Calculated properties

RPBE//r2SCAN+rVV10 run on TiN(111), with a full layer of NH in the places of the next N, reaction N-H* + InMe3 → N-InMe2* + CH4 (first ligand exchange), 0.93 nm² cell (remark: not checked against measurements) finished: E_ads of the unreacted molecule (negative = bound) = 0.53 eV, energy of the separated products relative to the separated reactants = -0.43 eV, reaction energy to the adsorbed product state, referenced to the separated reactants, before desorption = -0.29 eV, energy of desorption of the gaseous product = -0.14 eV
LAK ΔSCF on r2SCAN geometries run on a-HfO₂/a-SiO₂ capacitor with TiN(001) top and bottom electrodes and an extra 1.7 O atoms per nm², O atom (bonded to 1 Si at 1.65 Å and 2 Hf at 2.12 to 2.35 Å; bonded to the added Si; 4.4 Å into the amorphous HfO2 from the electrode's outer plane) at Si on Hf's site (3.4 Å into the amorphous HfO2 from the electrode's outer plane) in a stack (remark: atoms' shifts narrowly missed their lab check; one small model of the interface; includes a wider rearrangement of the stack; the shift's zero is unsure by a few tenths of an eV) finished: O 1s binding energy shift with respect to the average in defect-free amorphous HfO₂ at 3–5.5 Å from the metal = 0.58 eV
r²SCAN run on t-ZrO₂:Zn (P42/nmc) with 3.12% Zn on the cation sublattice and 1.56% charge-compensating V_O on the O sublattice, stress-free, one quasi-random Zr31ZnO63 cell (remark: the same calculation in r2SCAN+rVV10 missed its lab check) finished: relative energy with respect to the ferroelectric Pca2_1 phase = 16.6 meV per formula unit
unimolecular rate theory on ωB97M-V//PBE0-D3(BJ) run on gaseous Al(N(CH3)2)2(EtCp), 10 Pa in 100 Pa of N2 (remark: this method missed its lab check on main-group rates) finished: lg(k_upper / s⁻¹) at 100 °C, one-step unimolecular decomposition, sum over channels = -10.3, lg(k_upper / s⁻¹) at 200 °C, one-step unimolecular decomposition, sum over channels = -5.3, lg(k_upper / s⁻¹) at 300 °C, one-step unimolecular decomposition, sum over channels = -1.9, lg(k_upper / s⁻¹) at 400 °C, one-step unimolecular decomposition, sum over channels = 1.0, lower bound on the temperature at which the total one-step unimolecular decomposition rate reaches 0.01 s⁻¹ = 295 °C
PBEsol on HSE06 geometries run on Si2N2O (Cmc21), Sb on Si's site, charge 0, spin 1/2, about C1 symmetry, nucleus: Si with 1 O at 1.63 Å and 3 N at 1.69 to 1.72 Å, 3.07 Å from the atom with the most spin finished: site spin magnetisation (Voronoi-cell integration) = 0.006 electrons
HSE06-D3(BJ)//r2SCAN+rVV10 run on amorphous Si3N4 with 4.3 NH2 and 4.3 NH per nm², reaction N-H* + SiMe2Cl2 → N-SiMe2Cl* + HCl (SiMe2Cl2 = dichlorodimethylsilane), 1.16 nm² cell (remark: not checked against measurements; its edge-sharing tetrahedra may be unusually reactive; one patch of a glass that a learned potential made; other bonds change too; the adsorbed by-product has given its proton to another atom; the slab has a lower form) finished: E(adsorbed products) − E(separated reactants) = -1.50 eV, energy required to desorb the gaseous product = 1.12 eV
TASK run on L11 CuPt (R3̄m) (remark: not checked against measurements) finished: Fermi surface area (both spin channels included) = 36.9 Å⁻², average Fermi velocity = 9.20 ×10⁵ m/s, N(EF) = 0.350 states/(eV atom)
r²SCAN run on zinc-blende BAs, Zn at the B position, charge state -1 finished: Zn–As distance to the 4 nearest As neighbors = 2.27 Å, stretching force constant between zinc and each of its 4 nearest arsenic atoms = 10.4 eV/Å²
r2SCAN+rVV10 run on adsorbed H atom adjacent to vanadium substituting for Mo in an isolated 2H-MoSe₂ monolayer (remark: the same atoms are lower as another defect; a lower bound, as the guest's own compounds aren't counted; not checked against measurements) finished: charge-neutral defect formation energy for molybdenum-rich growth, with vanadium from the body-centered cubic metal and hydrogen from H₂ gas = 0.66 eV, charge-neutral defect formation energy for selenium-rich growth, with vanadium from the body-centered cubic metal and hydrogen from H₂ gas = -1.39 eV
r2SCAN+rVV10 run on CF₂ on hydroxylated wurtzite ZnO (101̄0) with 3.0 on-top OH, 3.0 bridging OH and 3.0 co-adsorbed H₂O molecules per nm², coverage 0.75 per nm², reacted: CHF2 (with H from the surface, on O) (remark: not checked against measurements; other products may be lower) finished: reactive chemisorption energy, gas-phase reference (negative = exothermic) = -3.19 eV
RPBE//rev-vdW-DF2 run on the reaction CHOH* → COH* + H* on Al-terminated Al3Ti(110) finished: forward activation barrier from the adsorbed reactant = 0.49 eV
r2SCAN+rVV10 run on wz-Al₀.₈₃Sc₀.₁₇N with a cation-site La concentration of 12.5%, stress-free, one quasi-random Al34Sc8La6N48 cell, uniform polarization reversal through the layered hexagonal structure (remark: not checked against measurements) finished: activation barrier for ferroelectric switching = 197.2 meV per formula unit, ΔE between final and initial polarization states, E_final − E_initial, with dopants kept on their original sites = 3.4 meV per formula unit, Ps = ΔP/2 along the c axis = 112.5 μC/cm2